Simulation summary

compound; system; method; remark; result
breaking of the In-Sb bond in a cluster model of InSb, In(OH)₂(H₂O)-SbH₂, on reaction with H₃PO₄ in the aqueous phase; with 3 extra explicit water molecules and 1 M etchant, route where the new group first attaches to the metal; PBE0-D3(BJ)/SMD//B3LYP-D4; "this method missed its lab check; includes the metal's uptake of water; the metal may hold too few waters"; "Gibbs free energy of the reactant complex relative to the separated reactants at 25 °C -49.2 kJ mol⁻¹; ΔG‡(TS1) vs. separated reactants (In–O formation, 25 °C) -21.8 kJ mol⁻¹; Gibbs free energy of the first intermediate (bond intact, new non-water ligand on the metal) relative to the separated reactants at 25 °C -68.2 kJ mol⁻¹; G(TS2, 2 H transfers) − G(separated reactants) at 25 °C 46.2 kJ mol⁻¹; G(INT2) − G(separated reactants) at 25 °C (bond intact, new non-aqua ligand on the metal) 13.5 kJ mol⁻¹; TS3 free energy vs. free reactants (In-Sb bond rupture, 25 °C) 24.2 kJ mol⁻¹"
aqueous SiH₂(NH₂)-NHSiH₃ + H₃O⁺ reaction (acid hydrolysis of the Si–N bond, cluster model of hydrogen-rich nitride or polysilazane); explicit solvation by 3 further H2O, 1 mol dm⁻³ etchant, by an associative mechanism; ωB97M-V/SMD//B3LYP-D4; this method missed its lab check; "Gibbs free energy of the reactant complex relative to the separated reactants at 25 °C -7.5 kJ mol⁻¹; free energy of intermediate 1 (adduct) at 25 °C with respect to the separated reactants -18.9 kJ mol⁻¹; Gibbs free energy change from the separated reactants to the second intermediate, an adduct, at 25 °C -6.0 kJ mol⁻¹; Gibbs free energy of TS3 (H transfer) relative to the separated reactants at 25 °C 2.2 kJ mol⁻¹; ΔG(separated reactants → adduct IM3) at 25 °C -47.5 kJ mol⁻¹; relative Gibbs energy of the post-reaction complex (25 °C, separated reactants as zero) -59.3 kJ mol⁻¹"
HF₂⁻-induced splitting of Ge(SiH₃)(OH)₂-SiH₃ (SiGe model cluster) at its Ge–Si bond under aqueous conditions; 1 further explicit water, etchant at 1 mol/L, associative path; r²SCAN-D4/SMD//B3LYP-D4; "this method missed its lab check; with so few waters the separated reactants lie too high, so the etchant seems too reactive"; "Gibbs free energy of the reactant complex relative to the separated reactants at 25 °C 6.2 kJ mol⁻¹; ΔG‡(TS1) vs. separated reactants (Ge–F formation, 25 °C) 45.5 kJ mol⁻¹; free energy of intermediate 1 (adduct) at 25 °C with respect to the separated reactants 29.4 kJ mol⁻¹; G(INT2) − G(separated reactants) at 25 °C (bond broken, new group on the center) 111.5 kJ mol⁻¹; ΔG(separated reactants → TS3) at 25 °C with 3 H transfers in TS3 109.8 kJ mol⁻¹; relative Gibbs energy of the post-reaction complex (25 °C, separated reactants as zero) -32.3 kJ mol⁻¹"
aqueous oxidation of the Si-As bond of SiH2(OH)-AsH2 (a cluster model of arsenic-doped silicon) by peracetic acid; 3 additional explicit water molecules, 1 M etchant, stepwise oxidation; LC-ωPBE-D3(BJ)/SMD//B3LYP-D4; this method missed its lab check; "Gibbs free energy of the reactant complex relative to the separated reactants at 25 °C 17.2 kJ mol⁻¹; Gibbs energy of the first transition state relative to the separated reactants (As-O forms and O-O breaks, 25 °C) 110.7 kJ/mol; Gibbs energy of the first intermediate relative to the separated reactants (with the bond whole after the oxidant has split, 25 °C) -252.2 kJ/mol; ΔG of TS2 vs. separated reactants (Si–O formation, 25 °C) -234.0 kJ mol⁻¹; Gibbs energy of the second intermediate relative to the separated reactants (adduct after the oxidant has split, 25 °C) -262.8 kJ/mol; TS3 free energy vs. free reactants (Si-As bond rupture, 25 °C) -239.3 kJ mol⁻¹"
the aqueous cleavage of the Ge-O bond of Ge(OH)3-OGe(OH)3 (a cluster model of GeO2) by HO2⁻ (keeping its O-O bond); 3 further explicit waters, etchant at 1 mol/L, associative path; r²SCAN-D4/SMD//B3LYP-D4; this method missed its lab check; "Gibbs free energy of the reactant complex relative to the separated reactants at 25 °C -29.5 kJ mol⁻¹; G_rel of the Ge–O bond-forming, H-transfer transition state TS1 (25 °C, zero at separated reactants) -16.9 kJ mol⁻¹; ΔG of the adduct intermediate with respect to the separate reactants at 25 °C -39.0 kJ mol⁻¹; ΔG(isolated reactants → transition state 2) for cleavage of the Ge–O bond at 25 °C -1.1 kJ mol⁻¹; relative Gibbs energy of the post-reaction complex (25 °C, separated reactants as zero) -36.3 kJ mol⁻¹"
aqueous cleavage of the In-O bond of In(OH)2(H2O)-OZn(OH)(H2O)2 (a cluster model of an oxide of In, Ga, Zn or Sn, such as IGZO or ITO) by HF; with 3 extra explicit water molecules and 1 M etchant, route where the new group first attaches to the metal; r²SCAN-D4/SMD//B3LYP-D4; "this method missed its lab check; includes the metal's uptake of water; the metal may hold too few waters; forms with a further bridge, which can be much lower, were left out"; "Gibbs free energy of the reactant complex relative to the separated reactants at 25 °C -48.1 kJ mol⁻¹; ΔG‡(TS1) vs. separated reactants (In–F formation, 25 °C) -8.8 kJ mol⁻¹; Gibbs free energy of the first intermediate (bond intact, new non-water ligand on the metal) relative to the separated reactants at 25 °C -54.8 kJ mol⁻¹; G(TS2, 2 H transfers) − G(separated reactants) at 25 °C -28.7 kJ mol⁻¹; G(INT2) − G(separated reactants) at 25 °C (bond intact, new non-aqua ligand on the metal) -20.6 kJ mol⁻¹; TS3 free energy vs. free reactants (In-O bond rupture, 25 °C) -10.1 kJ mol⁻¹"
the aqueous cleavage of the Si-O bond of Si(CH3)3-OSi(OH)3 (a cluster model of a silylated oxide or low-k film) by H2F3⁻; 3 further explicit waters, etchant at 1 mol/L, direct path with no adduct; PBE0-D3(BJ)/SMD//B3LYP-D4; this method missed its lab check; "Gibbs free energy of the reactant complex relative to the separated reactants at 25 °C 8.3 kJ mol⁻¹; transition-state free energy at 25 °C for silicon–fluorine bond formation, silicon–oxygen bond cleavage and 2 hydrogen transfers, referenced to infinitely separated reactants 88.0 kJ mol⁻¹; relative Gibbs energy of the post-reaction complex (25 °C, separated reactants as zero) 9.7 kJ mol⁻¹"
aqueous cleavage of the Si-Si bond of Si(OSiH3)3-SiH3 (a cluster model of silicon under its native oxide) by HF; explicit solvation by 3 further H2O, 1 mol dm⁻³ etchant, by an associative mechanism; LC-ωPBE-D3(BJ)/SMD//B3LYP-D4; this method missed its lab check; "Gibbs free energy of the reactant complex relative to the separated reactants at 25 °C 33.7 kJ mol⁻¹; first transition-state Gibbs energy referenced to infinitely separated reactants (silicon–fluorine bond formation and 2 hydrogen transfers, 25 °C) 62.0 kJ mol⁻¹; free energy of intermediate 1 (adduct) at 25 °C with respect to the separated reactants 56.4 kJ mol⁻¹; Gibbs free energy of TS2 (Si–Si bond cleavage) relative to the separated reactants at 25 °C 115.4 kJ mol⁻¹; G(INT2) − G(separated reactants) at 25 °C (bond broken, new group on the center) 102.5 kJ mol⁻¹; Gibbs free energy of TS3 (H transfer) relative to the separated reactants at 25 °C 102.4 kJ mol⁻¹"
Ge–H bond-breaking reaction between HF and the GeH(GeH₃)₂–H cluster model of Ge in water; explicit solvation by 3 extra waters, 1 molar etchant, direct channel, not via an adduct; PBE0-D3(BJ)/SMD//B3LYP-D4; this method missed its lab check; "Gibbs free energy of the reactant complex relative to the separated reactants at 25 °C 27.8 kJ mol⁻¹; free energy barrier measured from the isolated reactants at 25 °C for forming Ge–F and breaking Ge–H with 4 H transfers 141.1 kJ mol⁻¹; relative Gibbs energy of the post-reaction complex (25 °C, separated reactants as zero) 29.2 kJ mol⁻¹"
breaking of the Si-Ge bond in a cluster model of SiGe, SiH₂(GeH₃)-GeH₃, on reaction with NH₃ in the aqueous phase; explicit solvation by 3 extra waters, 1 molar etchant, direct channel, not via an adduct; ωB97M-V/C-PCM//B3LYP-D4; this method missed its lab check; "Gibbs free energy of the reactant complex relative to the separated reactants at 25 °C 38.9 kJ mol⁻¹; Gibbs free energy of the intermediate (bond cleaved, new group on the central atom) relative to the separated reactants at 25 °C 115.4 kJ mol⁻¹; Gibbs free energy change from the isolated reactants to the second transition state (hydrogen transfer) at 25 °C 130.8 kJ mol⁻¹; relative Gibbs energy of the post-reaction complex (25 °C, separated reactants as zero) -1.8 kJ mol⁻¹"
Ge-Si oxidation reaction of Ge(SiH₃)F₂-SiH₃ (a molecular model of SiGe) with aqueous peroxyacetic acid; 3 additional explicit water molecules, 1 M etchant, stepwise oxidation; PBE0-D3(BJ)/SMD//B3LYP-D4; this method missed its lab check; "Gibbs free energy of the reactant complex relative to the separated reactants at 25 °C 23.4 kJ mol⁻¹; G_rel of the Si–O bond-forming, H-transfer transition state TS1 (25 °C, zero at separated reactants) 47.4 kJ mol⁻¹; G_rel of the first intermediate (uncleaved bond) at 25 °C, referenced to the free reactants 37.3 kJ mol⁻¹; relative Gibbs free energy of intermediate 2 at 25 °C (bond broken and not replaced, separated reactants = 0) 41.2 kJ mol⁻¹; Gibbs energy of the third transition state relative to the separated reactants (Ge-O forms, O-O breaks and H transfer, 25 °C) 62.4 kJ/mol; relative Gibbs energy of the post-reaction complex (25 °C, separated reactants as zero) -410.6 kJ mol⁻¹"
aqueous Si–O hydrolysis (cluster: Si(OH)F₂-OSiH₃, model for: SiO₂, reagent: H2O, assisting species: H₂SO₄); with 3 extra water molecules treated explicitly, 1 mol L⁻¹ preassembled etchant, via an associative pathway; ωB97M-V/SMD//B3LYP-D4; this method missed its lab check; "Gibbs free energy of the reactant complex relative to the separated reactants at 25 °C 13.8 kJ mol⁻¹; ΔG‡(TS1) vs. separated reactants (Si–O formation, 25 °C) 51.3 kJ mol⁻¹; free energy of intermediate 1 (adduct) at 25 °C with respect to the separated reactants 32.7 kJ mol⁻¹; G(TS2, 2 H transfers) − G(separated reactants) at 25 °C 51.3 kJ mol⁻¹; Gibbs free energy change from the separated reactants to the second intermediate, an adduct, at 25 °C 43.4 kJ mol⁻¹; TS3 free energy vs. free reactants (Si-O bond rupture, 25 °C) 45.2 kJ mol⁻¹"